Task: estimate the r2SCAN result for NiPtGeSi (space group Pmn21).
Answer: heat of formation -0.48 eV/atom

Q: What does HSE06 give for GaIn₆P₇ (space group R3m)?
A: The theoretical band-gap energy is 1.32 eV.

Task: estimate the MACE-MPA-0 (machine-learned potential) result for VNbN₂ (space group P321) (remark: without LO-TO splitting).
Answer: highest optical phonon frequency at Γ 656 1/cm

Q: What does PBE give for hcp Pt (space group P6₃/mmc)?
A: The unit-cell parameter a is 2.760 Å, the c is 4.768 Å, the mass density is 20.60 g cm⁻³ and the avg. NN distance r_NN is 2.760 Å.
As measured, Pt (Fm-3m) has a density of 21.4 g/cm³ (at STP).

Task: estimate the LDA result for ordered In₀.₅Ga₀.₅P (space group P3m1).
Answer: heat of formation -0.28 eV/atom

Task: estimate the PBE result for ZrP₂ (space group P6/mmm).
Answer: D(E) averaged from about 0.2 eV below to about 0.2 eV above E_F 0.587 states/eV per atom and ⟨v_F⟩ 6.949 10⁵ m/s

Task: estimate the HSE06 result for PbSiP2 (space group R3m) (at 3 GPa).
Answer: theoretical direct gap E_g,dir 1.653 eV

Task: estimate the SevenNet-0 (machine-learned potential) result for Ni₃Pd (space group Fm-3m).
Answer: V/N 12.1 A^3/atom

Task: estimate the PBE result for ordered Sc₀.₈Al₀.₂N (space group R-3m) ((0001) in-plane biaxial strain of +3%).
Answer: ε_zz (z normal to the (0001) plane) -1.182 %

Task: estimate the PBEsol result for AlIn₃NSb₃ (space group R3m).
Answer: mass density 5.769 g cm⁻³, avg. NN distance r_NN 2.326 Å, unit-cell parameter a 8.485 Å, c 10.40 Å and average distance from the N site to its 4 nearest neighbors 2.172 Å

Task: estimate the LAK result for CrSi₄NbN₆ (space group P-3m1).
Answer: D(E) averaged from about 0.4 eV below to about 0.4 eV above E_F 0.221 states/eV per atom, spin polarisation in the vicinity of the Fermi level -8.66 % and maximum atom-resolved spin moment 4.201 Bohr magnetons

Task: estimate the PBEsol result for a sheet of ordered WS₁.₅Se₀.₅ (remark: doubtful).
Answer: E_vac − E_CBM 3.51 eV

Q: What does LDA give for Sc₂Al₂C₂Ge (space group R3m)?
A: The theoretical band-gap energy is 0.00 eV.

Task: estimate the PBEsol result for ordered Ba₀.₂₅Sr₀.₇₅F₂ (space group R-3m) ((0001) in-plane biaxial strain of +1%).
Answer: unit-cell parameter a 4.197 Å, c 40.31 Å, mass density 4.473 g cm⁻³, avg. NN distance r_NN 2.496 Å, shortest Sr–neighbor distance in the first coordination shell 2.466 Å and longest Sr bond length in the first coordination shell 2.546 Å

Q: What does PBEsol give for NaVOSe (space group Pmm2)?
A: The magnetic moment per atom is 0.50 μB per atom.

Task: estimate the SevenNet-0 (machine-learned potential) result for Al₃P₂As (space group P3m1).
Answer: heat of formation -0.59 eV/atom